At the r2SCAN+rVV10 level, an N atom (bonded to C and W; one of 2 alike) of gaseous bis(tert-butylimido)bis(dimethylamido)tungsten (W(NtBu)2(NMe2)2) (molecule in isolation) shows a bonded N–C distance of 1.44 Å and a bonded N–W distance of 1.77 Å. At the r2SCAN+rVV10 level, an N atom (in C9H17N2Zr; bonded to 2 C and Zr, and to Zn of the surface; one of 2 alike) of reacted ZrCp(NMe2)3 (split into C9H17N2Zr (on O and Zn) and C2H6N (on Ga)) on bare a-InGaZnO4 surface (adsorption density 0.86 nm⁻²) (remark: one small patch, and a learned potential made the glass; other products may be lower) shows a bonded N–C distance of 1.48 Å, a bonded N–Zr distance of 2.18 Å, a d(N–Zn_surf) of 2.07 Å and a vertical distance above the highest heavy atom of the adsorbate-free surface of 0.5 Å.